[MACE-MPA-0 (machine-learned potential)] Co2Ag3Cu2 (Cm), point defect V_Co× (next to 5 Ag, 2 Co and 5 Cu), supercell size: 35 atoms, reference: pure elements: E_f = -0.25 eV
[r²SCAN] Mg4ZnHg3F8 (R-3m): ΔHf = -2.68 eV/atom
[HSE06+D3(BJ)] HfZr4Se7Te3 (P3m1): DOS within ~0.4 eV of EF = 0.140 states/eV per atom
[HSE] HfSiC2 (P-4m2), point defect Li_i×, supercell size: 32 atoms, reference: pure elements (remark: doubtful: it includes the strain energy of another functional's geometry): E_f = -0.14 eV
[r²SCAN] ZrV4W (F-43m), neutral antisite vanadium on the W sublattice, 24-atom supercell: mean outward displacement of first-shell atoms from the defect site = 0.000 Å, largest host-atom relaxation distance = 0.009 Å
[LDA] ordered Hg0.25Zn0.75Te (Pmn21): computed width of the largest electronic gap close to EF = 0.490 eV, computed HOMO-LUMO energy gap ΔEHL = 0.490 eV
[HSEsol] TiAgZnIn (110) (P4mm), d_slab = 4.2 Å: work function Φ = 4.26 eV
[HSE] MgAl2Se4 (I-42m): lattice parameter a = 5.453 Å, length of lattice vector c = 11.90 Å, calculated density = 3.700 g/cm3, mean NN distance = 2.431 Å, mean Se–neighbor distance (3 nearest neighbors) = 2.461 Å
[HISS] CoOsF6 (11-20) (R-3), d_slab = 5.2 Å: total magnetic moment per atom = 0.88 Bohr magnetons per atom
[HSE] InGa6AlN8 (P3m1), neutral N vacancy (site 3 of 8), 48-atom cell, from the pure elements (remark: doubtful: it includes the strain energy of another functional's geometry): E_f = 4.23 eV
[HSE] ordered Ga2Se1.5Te1.5 (010) (Cm), d_slab = 6.1 Å: E_vac − E_CBM = 3.81 eV
[r²SCAN] SnSi5Ge6 (P2): lattice parameter a = 5.640 Å, lattice parameter b = 5.643 Å, length of lattice vector c = 8.889 Å